Calculated properties

amorphous SiO₂ surface at a coverage of 4.1 OH per nm², Si atom (in C2H7O3Si; bonded to 3 O, and to O of the surface) of the adsorbed product of the step O-Si(OMe)3* + H2O → O-Si(OH)(OMe)2* + MeOH (earlier: Si(OMe)4 binds at O-H and loses OMe as MeOH), adsorbate coverage of 0.69 per nm²; r²SCAN ΔSCF on r²SCAN+rVV10 geometries (remark: not checked against measurements; one small patch, and a learned potential made the glass; the surface is metastable, as it has a lower form; the product may have lower forms); core-level Si 2p3/2 binding-energy shift (relative to Si bonded to 4 O in gaseous Si(OMe)4) 0.44 eV; initial-state part of the Si 2p3/2 shift (relative to Si bonded to 4 O in gaseous Si(OMe)4) 0.97 eV; final-state (screening) part of the Si 2p3/2 shift (relative to Si bonded to 4 O in gaseous Si(OMe)4) -0.53 eV